Computed values

Formula & Case & Theory & Remark & Result \\
\hline
polar orthorhombic (Pca21) Hf₀.₂₅Zr₀.₇₅O₂ with Ca on 3.12% of the cation sites and compensating vacancies on 1.56% of the O sites & stress-free cell, one SQS of composition Zr₂₄Hf₇CaO₆₃, uniform +P to -P reversal, polar ↔ spacer layers & LDA & not checked against measurements & switching barrier Eb 43.4 meV per formula unit; energy difference between the reversed and initial states at fixed dopant positions 19.2 meV per formula unit; Ps = ΔP/2 along the c axis 51.7 μC/cm² \\
reaction Cu(P(CH3)3)(acac)* → Cu(CH3C(O)CHC(CH2)O)(P(CH3)3)* + H* on Al-terminated θ-CuAl2(001) precovered with 21.9 Cu per nm² & 1.83 nm² cell, acac: acetylacetonate & harmonic transition-state theory on RPBE//rev-vdW-DF2 & the surface itself rearranges; counts from the reactant's rearranged layer; the top may be too high, as its layer is in a higher form than the reactant's; the layer is metastable; may be too fast, as any rise to the separated fragments isn't counted & log10 of the reactive sticking coefficient at 300 °C -13.4 \\
amorphous In-Ga oxide (In:Ga = 2:1) & O atom (bonded to 3 In and 1 Ga at 1.98 to 2.14 Å), defect-free, quenched sample 8 & r2SCAN with semicore states & such values missed their lab check; a learned potential made the glass & C_Q (e²qQ/h) of ¹⁷O 1.77 MHz \\
amorphous In-Ga-Zn oxide (In:Ga:Zn = 1:3:6) & O atom (neighbours Zn at 1.90 Å (which has 3 O), Zn at 1.97 Å (4 O), Zn at 2.02 Å (4 O), Zn at 2.05 Å (4 O); 2.74 Å from the defect) at an O vacancy (charge +2; the missing O was bonded to 1 Ga and 3 Zn; nearest metals Zn at 2.3 Å, Zn at 2.5 Å, Zn at 2.6 Å, Ga at 2.8 Å and Zn at 3.2 Å) & LAK ΔSCF on r2SCAN geometries & not checked against measurements; a learned potential made the glass; includes a lasting rearrangement of the glass; without the cell's charged background, about 0.2 eV higher per unit of positive charge & XPS chemical shift ΔEb of the O 1s level relative to its mean in the defect-free film 0.58 eV \\